LaAu (Pm-3m) by PET-OMAD-S (machine-learned potential) => G_VRH 11.57 GPa, Young's modulus (Voigt–Reuss–Hill average) 32.98 GPa, elastic stiffness c11 87.27 GPa, elastic stiffness c12 67.33 GPa, elastic stiffness c44 12.77 GPa, Voigt-Reuss-Hill Poisson ratio ν_VRH 0.426
lonsdaleite (carbon) by DFT-PBEsol => G_VRH 532.8 GPa, Young's modulus (Voigt–Reuss–Hill average) 1147 GPa, elastic stiffness c11 1217 GPa, elastic stiffness c12 108.0 GPa, elastic stiffness c13 19.05 GPa; vs experiment: C (diamond, Fd-3m): shear modulus 535 GPa (Voigt-Reuss-Hill average), Young's modulus 1200 GPa (natural diamond)
In3GaSb4 (Cm) by MACE-MPA-0 (machine-learned potential) => G_VRH 19.77 GPa, Young's modulus (Voigt–Reuss–Hill average) 51.26 GPa, Voigt-Reuss-Hill Poisson ratio ν_VRH 0.297, hardness (Vickers, empirical estimate) 2.985 GPa, speed of sound (longitudinal, polycrystalline) 3.548 km/s, shear sound speed (polycrystalline) 1.907 km/s
InGa4N4Sb (R3m) by MACE-MPA-0 (machine-learned potential) => G_VRH 16.22 GPa, Young's modulus (Voigt–Reuss–Hill average) 44.09 GPa, elastic stiffness c11 156.7 GPa, elastic stiffness c12 62.21 GPa, elastic stiffness c13 3.17 GPa, elastic stiffness c33 74.95 GPa
BeCd2MgSe4 (Pmm2) by PET-OMat-S (machine-learned potential) => G_VRH 19.99 GPa, Young's modulus (Voigt–Reuss–Hill average) 52.83 GPa
IrCoNi2Si8 (P2/m) by SevenNet-l3i5 (machine-learned potential) => G_VRH 24.70 GPa, Young's modulus (Voigt–Reuss–Hill average) 70.28 GPa, Voigt-Reuss-Hill Poisson ratio ν_VRH 0.422, speed of sound (longitudinal, polycrystalline) 5.540 km/s, shear sound speed (polycrystalline) 2.031 km/s, Debye temperature derived from elastic moduli 286.9 K
Cu3Au-type PdCu3 by PET-MAD-S 1.6 (machine-learned potential) => G_VRH 54.51 GPa, Young's modulus (Voigt–Reuss–Hill average) 144.4 GPa, elastic stiffness c11 177.2 GPa, elastic stiffness c12 117.1 GPa, elastic stiffness c44 81.11 GPa, Voigt-Reuss-Hill Poisson ratio ν_VRH 0.325
Mg3FeF8 (Cmmm) by MACE-MPA-0 (machine-learned potential) => G_VRH 44.33 GPa, Young's modulus (Voigt–Reuss–Hill average) 113.6 GPa
SbTiO3 (R3m) by MACE-MPA-0 (machine-learned potential) => G_VRH 34.57 GPa, Young's modulus (Voigt–Reuss–Hill average) 92.51 GPa, elastic stiffness c11 163.3 GPa, elastic stiffness c12 92.94 GPa, elastic stiffness c13 57.32 GPa, elastic stiffness c33 131.1 GPa
InAlSe3 (P63/mmc) by DFT-PBE => G_VRH 21.76 GPa, Young's modulus (Voigt–Reuss–Hill average) 58.17 GPa, elastic stiffness c11 82.57 GPa, elastic stiffness c12 59.91 GPa, elastic stiffness c13 33.05 GPa, elastic stiffness c33 117.2 GPa
yttrium orthoniobate (YNbO4) (Cmmm) by SevenNet-0 (machine-learned potential) => G_VRH 56.11 GPa, Young's modulus (Voigt–Reuss–Hill average) 150.3 GPa, Voigt-Reuss-Hill Poisson ratio ν_VRH 0.339, speed of sound (longitudinal, polycrystalline) 6.851 km/s, shear sound speed (polycrystalline) 3.378 km/s, Debye temperature derived from elastic moduli 470.4 K
WMoP3Sb (Cm) by PET-MAD-S 1.6 (machine-learned potential) => G_VRH 110.8 GPa, Young's modulus (Voigt–Reuss–Hill average) 266.5 GPa, Voigt-Reuss-Hill Poisson ratio ν_VRH 0.203, speed of sound (longitudinal, polycrystalline) 5.978 km/s, shear sound speed (polycrystalline) 3.651 km/s, Debye temperature derived from elastic moduli 471.9 K
CuGaSi (F-43m) by PET-OMat-S (machine-learned potential) => G_VRH 12.73 GPa, Young's modulus (Voigt–Reuss–Hill average) 36.37 GPa, elastic stiffness c11 95.33 GPa, elastic stiffness c12 78.33 GPa, elastic stiffness c44 16.70 GPa, Voigt-Reuss-Hill Poisson ratio ν_VRH 0.428
ordered CoGe0.25Si0.75 (P2_1) by SevenNet-l3i5 (machine-learned potential) => G_VRH 70.02 GPa, Young's modulus (Voigt–Reuss–Hill average) 187.6 GPa
CuZnSe2 (Pmc21) by SevenNet-l3i5 (machine-learned potential) => G_VRH 13.48 GPa, Young's modulus (Voigt–Reuss–Hill average) 37.79 GPa
Cu4SiP10 (R3m) by MACE-MPA-0 (machine-learned potential) => G_VRH 35.56 GPa, Young's modulus (Voigt–Reuss–Hill average) 92.30 GPa, elastic stiffness c11 126.6 GPa, elastic stiffness c12 46.17 GPa, elastic stiffness c13 46.62 GPa, elastic stiffness c33 156.6 GPa